DFT results

Compound & Space group & System & Theory & Result \\
\hline
nickel boride NiB & Cmcm, orthorhombic & [010] axis strained uniaxially by -4.5% & MACE-MPA-0 (machine-learned potential) & energy relative to the unstrained cell 20.24 meV/atom; uniaxial stress, positive in tension -18.30 GPa \\
o-MAX TiMo2AlC2 & - & - & PBEsol+DMFT & largest lasting moment of a d shell in the paramagnet 0.115 μB; largest instantaneous moment of a d shell 1.742 μB; mass enhancement of the quasiparticles 1.114 \\